Calculated properties

Compound & Space group & System & Functional & Remark & Calculated band gap [eV] \\
\hline
Ge$_{3}$Si$_{3}$N$_{8}$ & Cc & (100) in-plane biaxial strain of -0.5% & HSE06@PBE & - & 4.95 \\
HfSnO4 & P4/mmm & at 8 GPa & AM05 & - & 0.96 \\
In$_{2}$Ga$_{2}$Se$_{3}$Te & Cm & (100) in-plane biaxial strain of +3% & HSE06@PBE & doubtful: the step to a band edge, which was taken from another method's bands, may not hold here & 0.00 \\
Li5HfP3 & C2/c & -0.8% biaxial strain in the (001) plane & PBE0@PBE & - & 2.37 \\
Mg$_{5}$Se$_{2}$Te$_{3}$ & C2/m & - & SCAN & - & 1.28 \\
Sc$_{2}$SeTe$_{2}$ & Cm & - & LDA & - & 0.00 \\
rhombohedral NaAsF6 & R-3 & - & GW (G0W0 from PBE) & - & 9.44 \\
Pd$_{3}$Sn & Pmmn & (100) in-plane biaxial strain of -0.8% & GGA-PBEsol & - & 0.00 \\
cubic perovskite TlMnF$_{3}$ & - & uniaxial strain ∥ [001]: +2.25%, transverse dimensions constant & r2SCANh & - & 3.90 \\
GaAlNP & R3m & at 2.5 gigapascals & HSE & - & 0.00 \\
Na$_{2}$AuP & Cmcm & -0.5% uniaxial strain parallel to [001] & RPBE & - & 0.42 \\
SnSi$_{5}$Ge$_{6}$ & Pm & under +1.8% shear between [010] and [100] & GGA-PBE & - & 0.18 \\
KBiZr2O6 & Pmm2 & at 2.5 GPa & HSE06@PBE & - & 4.85 \\
GaS & - & two-dimensional (2D) nanosheet, constrained to the GaSe lattice & GGA-PBE & - & 1.29 \\
HfGe3Si2N8 & C2 & - & HSE06@PBE & - & 3.16 \\
CaSnZr$_{2}$O$_{6}$ & P4/mmm & - & WC & - & 2.63 \\